Simulation summary

Within PBE0-D3(BJ)//ωB97X-D3(BJ), an intermediate of the gas-phase ligand exchange Ir(hfac)(CO)2 + Si2H6 → IrH(CO)2 + CF3C(O)CHC(CF3)OSiH2SiH3 (singlet, whose only reacting bonds are the old Ir-O and the new Ir-H; hfac: hexafluoroacetylacetonate) (remark: not checked against measurements) is found to have an enthalpy at 298 K relative to the separated reactants of -46.2 kJ/mol.
Within PBE0-D3(BJ)//ωB97X-D3(BJ), the pre-reactive complex for the protonolysis reaction WCl2F3 + HF → WClF4 + HCl in the gas phase (multiplicity = 2) (remark: not checked against measurements; strong spin-orbit coupling is left out) is found to have an enthalpy at 298 K relative to the separated reactants of -40.6 kJ/mol.
Within ωB97M-V//ωB97X-D3(BJ), the reactant complex of the gas-phase ligand exchange GaH2F + AlH3 → GaH3 + AlH2F (singlet) (remark: not checked against measurements) is found to have an enthalpy at 298 K relative to the separated reactants of -98.2 kJ/mol.
an intermediate of the gas-phase silylation Ti(N(CH3)2)4 + SiH2Cl2 → Ti(N(CH3)2)3(SiHCl2) + HN(CH3)2 (singlet spin state, no reacting bonds other than Ti–N (old) and H–N (new)) was studied in PW6B95-D3(BJ)//ωB97X-D3(BJ) (remark: not checked against measurements), where its enthalpy at 298 K relative to the separated reactants equals 57.5 kJ/mol.
the pre-reactive complex for the protonolysis reaction BBr2OH + H2O → BBr(OH)2 + HBr in the gas phase (singlet spin state) was studied in PBE0-D3(BJ)//ωB97X-D3(BJ) (remark: not checked against measurements), where its enthalpy at 298 K relative to the separated reactants equals -36.0 kJ/mol.
the reactant complex of the gas-phase oxygen transfer Ru(CH3)Cp(CO) + N2O → RuO(CH3)Cp(CO) + N2 (singlet spin state) was studied in PBE0-D3(BJ)//ωB97X-D3(BJ) (remark: not checked against measurements), where its enthalpy at 298 K relative to the separated reactants equals -19.6 kJ/mol.
Within r2SCAN-D4//ωB97X-D3(BJ), the product complex (PC) for Rh(OH)2F4 + H2O → Rh(OH)3F3 + HF (protolysis, gas phase) (on the quartet potential energy surface) (remark: not checked against measurements) is found to have an enthalpy at 298 K relative to the separated reactants of -18.5 kJ/mol.
an intermediate of the gas-phase ligand exchange HfF4 + BCl3 → HfClF3 + BCl2F (singlet, with both the old and the new bonds) was studied in PW6B95-D3(BJ)//ωB97X-D3(BJ) (remark: not checked against measurements), where its enthalpy at 298 K relative to the separated reactants equals -51.7 kJ/mol.
Within PBE0-D3(BJ)//ωB97X-D3(BJ), the reactant complex of the gas-phase abstraction Rh(cod)Cp + Br → Rh(cyclo[CH2CH2CHCHCH2CHCHCH])Cp + HBr (doublet; cod: 1,5-cyclooctadiene) (remark: not checked against measurements) is found to have an enthalpy at 298 K relative to the separated reactants of -107.5 kJ/mol.
Within r2SCAN-D4//ωB97X-D3(BJ), an intermediate of the gas-phase silylation Rh(hfac)(CO)2 + SiHCl3 → Rh(SiCl3)(CO)2 + Hhfac (singlet, whose only reacting bonds are the old Rh-O and the new Rh-Si; Hhfac: hexafluoroacetylacetone (enol), hfac: hexafluoroacetylacetonate) (remark: not checked against measurements) is found to have an enthalpy at 298 K relative to the separated reactants of -12.2 kJ/mol.
the reactant complex of the gas-phase ligand exchange Zr(N(CH3)2)4 + SiH2Cl2 → Zr(N(CH3)2)3Cl + SiH2ClN(CH3)2 (singlet) was studied in ωB97M-V//ωB97X-D3(BJ) (remark: not checked against measurements), where its enthalpy at 298 K relative to the separated reactants equals -49.0 kJ/mol.
Within PW6B95-D3(BJ)//ωB97X-D3(BJ), the product complex (PC) for the ligand exchange TiH2Cl2(g) + SiH4(g) → TiH3Cl(g) + SiH3Cl(g) (singlet spin state) (remark: not checked against measurements) is found to have an enthalpy at 298 K relative to the separated reactants of 75.6 kJ/mol.
Within ωB97M-V//ωB97X-D3(BJ), the reactant complex of the gas-phase abstraction Ni(tmeda)Cl2 + NH2 → Ni(CH3N(CH3)CH2CHN(CH3)CH3)Cl2 + NH3 (doublet; tmeda: tetramethylethylenediamine) (remark: not checked against measurements; spin-contaminated) is found to have an enthalpy at 298 K relative to the separated reactants of -41.8 kJ/mol.
Within PBE0-D3(BJ)//ωB97X-D3(BJ), the reactant complex of the gas-phase abstraction Ir(EtCp)(CO)2 + H → Ir(cyclo[C(CH2CH2)CHCHCHCH])(CO)2 + H2 (multiplicity = 2) (remark: not checked against measurements) is found to have an enthalpy at 298 K relative to the separated reactants of -107.4 kJ/mol.
the product complex of the gas-phase ligand exchange NiCl2 + AlI3 → NiClI + AlClI2 (triplet) was studied in PW6B95-D3(BJ)//ωB97X-D3(BJ) (ωB97X-V for some structures) (remark: not checked against measurements), where its enthalpy at 298 K relative to the separated reactants equals -206.1 kJ/mol.
Within r2SCAN-D4//ωB97X-D3(BJ), the product complex (PC) for the ligand exchange W(CH3)3Cl3(g) + Al(CH3)3(g) → W(CH3)4Cl2(g) + Al(CH3)2Cl(g) (singlet spin state) (remark: not checked against measurements) is found to have an enthalpy at 298 K relative to the separated reactants of -124.4 kJ/mol.
Within PBE0-D3(BJ)//ωB97X-D3(BJ), the reactant complex of the gas-phase ligand exchange Ru(MeCp)2 + AlCl3 → Ru(MeCp)Cl + Al(MeCp)Cl2 (singlet) (remark: not checked against measurements) is found to have an enthalpy at 298 K relative to the separated reactants of -73.7 kJ/mol.
Within PW6B95-D3(BJ)//ωB97X-D3(BJ), the product complex (PC) for the ligand exchange Nb(CH3)3F2(g) + Al(CH3)3(g) → Nb(CH3)4F(g) + Al(CH3)2F(g) (singlet spin state) (remark: not checked against measurements) is found to have an enthalpy at 298 K relative to the separated reactants of -82.7 kJ/mol.
Within PW6B95-D3(BJ)//ωB97X-D3(BJ), the initial complex of WH2Br3 with AlH3 on the gas-phase ligand-exchange pathway to WH3Br2 + AlH2Br (multiplicity = 2) (remark: not checked against measurements; strong spin-orbit coupling is left out) is found to have an enthalpy at 298 K relative to the separated reactants of -127.9 kJ/mol.
the gas-phase adduct of Ru(C6H6) with PH3 preceding oxidative addition to form RuH(C6H6)(PH2) (triplet electronic state) was studied in PW6B95-D3(BJ)//ωB97X-D3(BJ) (ωB97X-V for some structures) (remark: not checked against measurements), where its enthalpy at 298 K relative to the separated reactants equals -141.2 kJ/mol.
the precursor complex for the gas-phase WBr5 + SiHCl → W(SiHBrCl)Br4 insertion (multiplicity = 2) was studied in ωB97M-V//ωB97X-D3(BJ) (remark: not checked against measurements; strong spin-orbit coupling is left out), where its enthalpy at 298 K relative to the separated reactants equals -117.3 kJ/mol.
the product complex (PC) for the ligand exchange Ta(CH3)2Br3(g) + Al(CH3)3(g) → Ta(CH3)3Br2(g) + Al(CH3)2Br(g) (singlet spin state) was studied in ωB97M-V//ωB97X-D3(BJ) (remark: not checked against measurements), where its enthalpy at 298 K relative to the separated reactants equals -76.6 kJ/mol.
Within ωB97M-V//ωB97X-D3(BJ), the pre-reactive complex for the protonolysis reaction In(OH)F2 + H2O → In(OH)2F + HF in the gas phase (singlet spin state) (remark: not checked against measurements) is found to have an enthalpy at 298 K relative to the separated reactants of -87.8 kJ/mol.
Within r2SCAN-D4//ωB97X-D3(BJ), the reactant complex of the gas-phase insertion SiH3N(CH3)2 + SiHCl → CH3N(CH3)SiH2SiH2Cl (singlet) (remark: not checked against measurements) is found to have an enthalpy at 298 K relative to the separated reactants of -114.2 kJ/mol.
the pre-reactive complex in the gas-phase reaction of YCl3 with CH3CH(CH3)OH forming Y(CH3CH(CH3)O)Cl2 and HCl (singlet spin state) was studied in ωB97M-V//ωB97X-D3(BJ) (remark: not checked against measurements), where its enthalpy at 298 K relative to the separated reactants equals -147.1 kJ/mol.
the product complex (PC) for the ligand exchange TiI4(g) + Ga(CH3)3(g) → Ti(CH3)I3(g) + Ga(CH3)2I(g) (singlet spin state) was studied in PBE0-D3(BJ)//ωB97X-D3(BJ) (remark: not checked against measurements), where its enthalpy at 298 K relative to the separated reactants equals -48.0 kJ/mol.
the reactant complex of the gas-phase abstraction Ir(Me-amd)(CO)2 + CH3 → Ir(CH3NC(CH3)NCH2)(CO)2 + CH4 (doublet; Me-amd: N,N'-dimethylacetamidinate) was studied in PW6B95-D3(BJ)//ωB97X-D3(BJ) (remark: not checked against measurements), where its enthalpy at 298 K relative to the separated reactants equals -6.4 kJ/mol.
Within r2SCAN-D4//ωB97X-D3(BJ), the complex of Sn(N(CH3)2)3Cl with HN(CH3)2 formed in the gas-phase protolysis of Sn(N(CH3)2)4 by HCl (singlet spin state) (remark: not checked against measurements) is found to have an enthalpy at 298 K relative to the separated reactants of -135.4 kJ/mol.
Within PW6B95-D3(BJ)//ωB97X-D3(BJ), the Ga(C2H5)3···CH3 pre-reaction complex for gas-phase abstraction leading to Ga(C2H4)(C2H5)2 + CH4 (multiplicity = 2) (remark: not checked against measurements) is found to have an enthalpy at 298 K relative to the separated reactants of -22.4 kJ/mol.
the product complex of the gas-phase ligand exchange Pt(acac)2 + AlI3 → Pt(acac)I + Al(acac)I2 (singlet; acac: acetylacetonate) was studied in r2SCAN-D4//ωB97X-D3(BJ) (remark: not checked against measurements), where its enthalpy at 298 K relative to the separated reactants equals -202.5 kJ/mol.
Within ωB97M-V//ωB97X-D3(BJ), the reactant complex of the gas-phase abstraction Ti(CH3CH(CH3)O)4 + H → Ti(CH3CH(CH2)O)(CH3CH(CH3)O)3 + H2 (doublet) (remark: not checked against measurements) is found to have an enthalpy at 298 K relative to the separated reactants of 2.6 kJ/mol.
the product complex (PC) for the ligand exchange TiF4(g) + In(CH3)3(g) → Ti(CH3)F3(g) + In(CH3)2F(g) (singlet spin state) was studied in PBE0-D3(BJ)//ωB97X-D3(BJ) (remark: not checked against measurements), where its enthalpy at 298 K relative to the separated reactants equals -51.5 kJ/mol.